Calculated properties

We ran r2SCAN-L on Li$_{8}$Hg (space group I4/mmm, No. 139) and found that its reflectance at 589 nm is 86.84 %, its refractive index at 589 nm is 0.406, its extinction coefficient at 589 nm is 3.218, its refractive index at 193 nm is 0.592 and its extinction coefficient at 193 nm is 0.863.
When BaSrZr$_{3}$O$_{8}$ (space group Cm, No. 8) is calculated with HSE06, the computed smallest direct gap is 5.810 eV.
We ran PBEsol on vanadium monotelluride (space group Cmcm, No. 63) and found that its lattice constant a is 4.191 Å, its lattice constant b is 7.188 Å, its lattice constant c is 5.484 Å, its density is 7.179 g/cm³, its mean distance to the nearest neighbour is 2.756 Å and its shortest distance from V to its first shell of neighbours is 2.742 Å.
We ran r2SCAN on calcium selenite (space group P2$_{1}$/c, No. 14) (+1.5% biaxial strain in (010), no Poisson relaxation) and found that its mean distance to the nearest neighbour is 1.843 Å, its shortest distance from O to its first shell of neighbours is 1.702 Å and its longest distance from O to its first shell of neighbours is 1.726 Å.
When KTlCl$_{4}$ (space group I4$_{1}$/a, No. 88) ((100)-plane biaxial strain: +3%) is calculated with r2SCAN, the computed band gap is 2.72 eV.
When MgCoAgIn (space group P$\bar{4}$2m, No. 111) (using the MgIrAgIn cell parameters) is calculated with r2SCAN, the mean distance to the nearest neighbour is 2.772 Å and the mean distance from the Co site to its 12 nearest neighbours is 2.896 Å.
When CrAg$_{3}$ (space group Pm$\bar{3}$m, No. 221) is calculated with r2SCAN, the elastic constant C12 is 86.04 GPa, the elastic constant C44 is 47.44 GPa, the largest spin moment on one atom is 4.101 μB, the Poisson's ratio (Hill average) is 0.352, the longitudinal speed of sound in a polycrystal is 3.949 km/s and the transverse speed of sound in a polycrystal is 1.889 km/s.
We ran PBEsol on Cu2HgAl2S5 (space group P1) (Cm order with 68% unlike pairs) and found that its lattice constant a is 3.765 Å, its lattice constant b is 5.409 Å, its lattice constant c is 10.04 Å, its density is 4.651 g/cm³ and its mean distance to the nearest neighbour is 2.277 Å.